DFT results

- reaction [Pb(NH3)(H2O)5]²⁺ ⇌ [Pb(NH3)(OH)(H2O)2]⁺ + 2 H2O + H⁺ in aqueous solution: ωB97M-V/SMD//B3LYP-D4 with 12 explicit outer waters (remark: this method missed its lab check; the method's mean absolute error on like measurements is 1.6 log units) pK_a at 25 °C 7.3, standard Gibbs free energy of reaction at 25 °C 41.8 kJ/mol
- HI on bare CoSi2(111) terminated by a Si-Co-Si trilayer, coverage 0.91 per nm², intact: r2SCAN+rVV10 (remark: at best metastable, as a reacted form is lower in r2SCAN+rVV10) shortest adsorbate–surface I–Co distance 2.60 Å, largest-magnitude change in I-H bond length on adsorption (signed) 0.045 Å
- gas-phase negative-ion formation process GeI + e⁻ → I⁻ + Ge: ωB97M-V//ωB97X-D3(BJ) (remark: not checked against measurements; an atom's spin-orbit lowering may be too small) thermochemical threshold at 0 K -0.15 eV
- Mo(110) (clean surface), reaction [C4H9S]* + GaMe3 → Me* + [C4H9S]GaMe2 (GaMe3 = trimethylgallium) at a full inhibitor layer of butanethiol (bound by BuSH → C4H9S* + ½ H2; 5.9 per nm²), 1.54 nm² cell, gas at 10 Pa: transition-state theory on optB88-vdW//r2SCAN+rVV10 (remark: not checked against measurements; a higher saddle may lie on the way; from a constrained structure, not a true saddle; with estimated vibrations) lg(k/s⁻¹) for the reaction starting from the adsorbed state, 250 °C -16.6
- amorphous In-Ga oxide (In:Ga = 3:1), O atom (bonded to 3 In and 1 Ga at 1.82 to 2.41 Å), defect-free, quenched sample 3: r2SCAN with semicore states (remark: such values missed their lab check; a learned potential made the glass) NQCC C_Q for ¹⁷O -2.84 MHz
- a-SiCN:H with 39 at.% H (modeled as Si36N22C28H54), one HCl molecule, at one cell's lowest site, centred 2.79 Å from the nearest atom of the undisturbed glass, closest contact H to H 1.54 Å, at rest: r2SCAN+rVV10 (remark: the glass is a bond-switching model; for the intact gas, which may also react with the glass) net molecular charge (Bader) -0.05 e, bond distance within the molecule 1.312 Å, maximum atomic displacement of the glass 0.07 Å, ΔE_strain of the amorphous host 0.02 eV
- Au in No. 225, unsupported (111) film with a thickness of 1.19 nm, made, 5 atomic layers: PBEsol on rescaled r2SCAN geometries (remark: this method missed its lab check on elements' work functions) Φ 5.30 eV
- H-terminated Si(001)-(2×1) except at the reaction site, reaction SiHCl3(g) → SiCl3* + H* (dissociative adsorption) at the two atoms of one dimer (bare Si and bare Si), 2.36 nm² cell: transition-state theory on HSE06-D3(BJ)//r2SCAN+rVV10 with a ωB97M-V cluster correction (remark: r2SCAN+rVV10 missed its lab check on barriers) base-10 logarithm of the per-site rate (s⁻¹, per free site) of barrier crossing from the gas at 1 Torr and 400 °C 1.1, base-10 logarithm of the per-site rate (s⁻¹, per free site) of barrier crossing from the gas at 1 Torr and 600 °C 1.2, base-10 logarithm of the per-site rate (s⁻¹, per free site) of barrier crossing from the gas at 1 Torr and 800 °C 1.3, base-10 logarithm of the per-site rate (s⁻¹, per free site) of barrier crossing from the gas at 1 Torr and 1000 °C 1.4, log10 of the rate constant in s⁻¹ from the adsorbed state at 400 °C 8.8, log10 of the rate constant in s⁻¹ from the adsorbed state at 600 °C 9.5
- B at the (20-21)[1-210] symmetric tilt grain boundary in hcp Ru, substituting for Ru 1.2 Å from the boundary plane, one solute atom per 0.72 nm²: r2SCAN (remark: this method missed its lab check) solute binding energy relative to an interstitial site in bulk Ru, negative if bound -0.64 eV
- α-cristobalite SiO2(101) with 4.9 single silanols per nm², reaction O-H* + SiMe3(NMe2) + NH3 → O-SiMe3* + HNMe2 + NH3 (first ligand exchange), 1.63 nm² cell: r2SCAN+rVV10 new Si-O bond length in the product 1.66 Å
- am-InGaZnO4, O atom (bonded to 1 In, 1 Ga and 1 Zn; 3.12 Å from the defect) at an O vacancy (charge 0; the missing O was bonded to 1 In and 3 Zn; nearest metals Zn at 1.6 Å, In at 1.7 Å, Zn at 1.8 Å, Zn at 2.8 Å and Zn at 3.3 Å): HSE06 on r2SCAN geometries (remark: such values missed their lab check; a learned potential made the glass; includes a lasting rearrangement of the glass) NQCC C_Q for ¹⁷O 3.60 MHz
- bare Co(0001) slab, surface Co atom (bonded to 9 Co, and to C of the adsorbate; 0.1 Å above the adsorbate-free surface's top heavy atom; one of 2 alike) beside reacted AlEt3 (split into C4H10Al (on Co) and C2H5 (on Co)), coverage 1.19 per nm²: r2SCAN on r2SCAN+rVV10 geometries (remark: other products may be lower) ground-state q_Bader(Co) 0.10 e, Bader charge on core-ionised Co, counting the hole's positive charge -0.01 e, ground-state local spin moment of Co 1.81 Bohr magnetons, Co local magnetic moment (spin part, with core hole) 0.48 Bohr magnetons
- bare W(110), reaction Mo(CO)6 → Mo(CO)6* (between the inhibitors) at a full inhibitor layer of ethanol (bound by EtOH → C2H5O* + ½ H2; 6.7 per nm²), 1.48 nm² cell: r2SCAN+rVV10 (remark: not checked against measurements; the inhibitors move aside, over an unknown barrier; the top may be a constrained point on the way into the layer) ΔE_TS (vs. separated reactants) 2.13 eV, E_a from the adsorbed state 2.55 eV
- B2LuRh3 in No. 191: PBEsol (remark: not checked against measurements) G/A (ballistic) across (0001) 0.995 ×10¹⁵ S/m², G/A (ballistic) across (10-10) 0.318 ×10¹⁵ S/m², G/A (ballistic) across (11-20) 0.322 ×10¹⁵ S/m², G/A (ballistic) across (10-11) 0.848 ×10¹⁵ S/m², average Sharvin conductance per unit area over all plane orientations 0.601 ×10¹⁵ S/m²
- AlN with 33.3% cation-site In doping in the layered-hexagonal (h-BN-type) phase, layers held planar, stress-free, one quasi-random Al32In16N48 cell: r2SCAN+rVV10 Al effective coordination number 4.1, d_mean(Al), bond length 1.954 Å, In effective coordination number 4.6, d_mean(In), bond length 2.159 Å, N effective coordination number 4.0, d_mean(N), bond length 2.003 Å
- a shorted capacitor of wurtzite GaN (0001) between N-ended NbN(111) electrodes, 8 cation planes thick, rock-salt NbN strained to fit the film, abrupt single-domain model: PBEsol with a finer k-mesh on r2SCAN+rVV10 geometries (remark: the same calculation in r2SCAN+rVV10 missed its lab check; includes any change in the interface's bonding) Φ_n(P away from electrode) − Φ_n(P toward electrode) 0.34 eV
- HF2⁻-induced Si–Si cleavage of Si(OH)F2-SiH3 in water (cluster model for Si), 3 further explicit waters, etchant at 1 mol/L, associative path: r2SCAN-D4/SMD//B3LYP-D4 (remark: this method missed its lab check) Gibbs free energy barrier at 25 °C (largest rise from the reactants or any preceding minimum) 56.9 kJ/mol, log10 k (Eyring, per bond, k in s⁻¹, 25 °C, 1 M etchant) 2.8
- gas-phase reaction SnH3(NEt2) → SnH3(NHEt) + C2H4: ωB97M(2)//PBE0-D3(BJ) (remark: not checked against measurements) molar enthalpy of reaction, Δ_rH_m, at 298 K 76.2 kJ/mol
- cyclo[CH2CH2CH2CH2CH2CH] adsorbed on Ru/Si-terminated CsCl-type RuSi(110): rev-vdW-DF2 (remark: this method missed its lab check) ΔE_f [CH4(g)/H2(g) reference] 4.01 eV
- a-Al2O3 functionalized with OH at 7.2 groups/nm², reacted SiI4 (split into I3Si (on O) and I (with no bond to the surface)), coverage 0.90 per nm²: r2SCAN on r2SCAN+rVV10 geometries (remark: one small patch, and a learned potential made the glass; the surface is metastable, as it has a lower form; other products may be lower) ΔE_vac relative to the adsorbate-free surface 0.60 eV
- Ru at the Cu/TiN coincidence phase boundary with (111) planes facing each other and Ti-terminated TiN, one solute atom per 0.66 nm², matched at 4:3 surface cells, rotated by 30°, TiN strained by -2.4% and -2.4%: r2SCAN (remark: this method missed its lab check; an idealized interface, with no sites tried inside the TiN; the conductor would break within itself first) change in ideal work of separation per segregant atom, Rice-Wang thermodynamic model, segregant on the TiN fracture surface (negative if embrittling) 0.25 eV, change in interfacial work of separation ΔW_sep per area, solute on the TiN side after fracture 0.06 J m⁻²
- a-Si:H supercell of composition H12Si108 (hydrogen atomic fraction 10%), reaction Si-H + H2O → Si-OH + H2 of one molecule with one Si-H bond, at one 1.5 Å bond picked for a low transition state, with the attacked Si bonded to H at 1.50, Si at 2.32, Si at 2.37 and Si at 2.38 Å, and the leaving H to 1 Si: rev-vdW-DF2 on r2SCAN+rVV10 geometries (remark: barely checked against measurements; a learned potential made the glass; other bonds change too; some cells of the glass have a lower form; probably about 0.2 eV too low, to judge by coupled cluster on molecules) energy of the activated complex relative to the free gas and the bare glass 1.34 eV
- the gas-phase oxidative addition RhCp + HI → RhHCpI: PBE0-D3(BJ)//ωB97X-D3(BJ) (remark: the same calculation in ωB97M-V missed its lab check on activation energies) 298 K activation enthalpy for the triplet channel measured from the separated-reactant asymptote -71.5 kJ/mol
- SiCl3N(CH3)2* → SiCl2N(CH3)2* + Cl* on Si-terminated TiSi(210) (b < c < a): harmonic transition-state theory on optB88-vdW//rev-vdW-DF2 (remark: the same calculation in rev-vdW-DF2 missed its lab check on barriers) log10 of the forward rate coefficient in s⁻¹ at 200 °C 7.6, log10 of the forward rate coefficient in s⁻¹ at 300 °C 8.3, log10 of the forward rate coefficient in s⁻¹ at 400 °C 8.7, common logarithm of the rate constant of the back reaction in s⁻¹ per site, at 300 °C and unit coverages -3.8, log10 of the reactive uptake coefficient per gas-surface collision at T = 300 °C -0.9